Simulation summary

crystal & symmetry & case & method & ionization energy [eV] \\
\hline
zinc-blende GeSi & F-43m & (111) surface, ending in Si over Ge, from the bulk band edges & HSE06 & 5.19 \\
NaSr3NbO6 & R-3c & (11-20) surface, ending in 2 Sr over 2 O, from the bulk band edges & r²SCAN & 3.86 \\
rhombohedral GeSb2Se4 & No. 166 & (10-110) facet, terminated by Se over Sb, from the bulk band edges & r2SCAN+rVV10 & 4.52 \\
tetragonal IrGa3 & No. 136 & (100) facet, terminated by 2 Ga over Ir, from the bulk band edges & r²SCAN & 4.31 \\